{"compound": "rhombohedral SnIr3La2", "space_group": "R-3m, No. 166", "method": "r2SCAN", "average QTAIM atomic volume of La [Å^3]": 19.8, "average QTAIM atomic volume of Ir [Å^3]": 21.9, "average QTAIM atomic volume of Sn [Å^3]": 17.5}